Q: What does DFT-PBE give for ordered Hf0.5Ti0.5N (space group No. 123)?
A: The volume is 10.8 Å3/atom.